Computed values

formula, space group, system, theory, optical absorption threshold at 10 per micron [eV], reflectivity at 589 nm [%], refractive index at 589 nm, extinction coefficient at 589 nm, refractive index at 193 nm, extinction coefficient at 193 nm
C₅N₄, "R3c, No. 161", "+3% biaxial strain parallel to (112̄0), zero out-of-plane strain", HSE06+D3, 7.989, 5.070, 1.581, 0.000, 1.846, 0.000
La₂Sn₂O₅Se₂, "I4/mmm, No. 139", -, mBJ, 2.899, 18.75, 2.502, 0.230, 2.323, 1.327
PtZr₂S₃Se₃, "R3, No. 146", lattice fixed to that of HfZr₂S₃Se₃, HSE06+D3(BJ), 2.004, 42.84, 4.562, 0.995, 1.727, 1.742
ordered Mg₀.₅Hg₀.₅GeP₂, "I4̄, No. 82", -2.4% uniaxial strain parallel to [001], GGA-PBEsol, 1.784, 44.36, 4.599, 1.310, 1.419, 2.347